- InGeP in #156, -0.75% biaxial strain in the (0001) plane: SG4 (remark: doubtful: the gap is so narrow that the bands may be crossed or inverted) calculated bandgap energy 0.11 eV
- Zr3Pt2NiSi3 in #44: HSE06 hybrid DFT calculated bandgap energy 1.29 eV
- wurtzite BP: DFT-LDA calculated bandgap energy 0.79 eV [experiment: BP (zinc blende, F-43m): band gap = 2.0 eV]
- Sn4S3Te in Cmmm, at 4 GPa: HSE06 hybrid DFT calculated bandgap energy 0.00 eV
- LaPtSnSi in Cmcm: HSE06 hybrid DFT calculated bandgap energy 0.00 eV
- Li2CdTe2 in #11, at 1.5 GPa: vdW-DF3-opt1 calculated bandgap energy 0.78 eV
- Hg3Zn3SSe5 in #156, +1.2% biaxial strain in the (0001) plane: GAM calculated bandgap energy 0.00 eV
- SnBrI in #62: HSE06 hybrid DFT calculated bandgap energy 3.05 eV
- ordered Cd0.75Hg0.25S0.5Te0.5 in #160: r²SCAN+rVV10 (remark: doubtful: the gap is so narrow that the bands may be crossed or inverted) calculated bandgap energy 0.06 eV
- NbSi7C8 in #156: OFR2 calculated bandgap energy 0.00 eV
- ordered Zn0.375Hg0.625Se0.5Te0.5 in #8, Cm order with 58% unlike pairs: revTPSS calculated bandgap energy 0.00 eV
- Y3CuO in P4/mbm: HSE06 hybrid DFT calculated bandgap energy 0.00 eV
- V6Cr5Zn in #71: HISS calculated bandgap energy 0.00 eV
- CoCu in #221: HSE06 hybrid DFT calculated bandgap energy 0.00 eV
- Ca3Ni8In in #160, at 5 GPa: DFT (PBEsol) calculated bandgap energy 0.00 eV
- ordered Hf1.5Zr0.5C in #6, -2% uniaxial strain along [010]: WC calculated bandgap energy 0.00 eV